{"compound": "WS2", "space_group": "P63/mmc", "system": "2H polytype, in tension along [2-1-10], other stresses relaxed", "method": "r2SCAN+rVV10", "remark": "the structure may change to another form before the highest stress", "interatomic distance of the most elongated W-S neighbor pair at 20% strain in tension [Å]": 2.519, "interatomic distance of the most elongated W-S neighbor pair at 22.5% strain in tension [Å]": 2.534, "interatomic distance of the most elongated W-S neighbor pair at 25% strain in tension [Å]": 2.546}